| compound | space group | functional | result |
|---|---|---|---|
| CaLaPd2As2 | P-3m1, trigonal | DFT-r2SCAN | shear modulus 36.7 GPa; Young's modulus 96.3 GPa; Poisson ratio 0.31; density 6.85 g/cm³; hydrostatic bulk modulus 79.7 GPa; universal anisotropy index 0.66 |
| Mo12NiSi3 | Pmmm, orthorhombic | DFT-r2SCAN | interband ε2 (0.5 eV) 130; interband ε2 (0.75 eV) 72; interband ε2 (1 eV) 53; interband ε2 (1.25 eV) 43; interband ε2 (1.5 eV) 40; interband ε2 (2 eV) 35 |
| Ag2Co2GeO6 | C2/m, monoclinic | r2SCAN+U | hole mass (at 5° from c) 1.1 m_e; hole mass (along b) 3.5 m_e; hole mass (at 5° from the normal to the bc plane) 9.6 m_e |
| ZrNb2As | Cmcm, orthorhombic | DFT-r2SCAN | bulk modulus 163 GPa |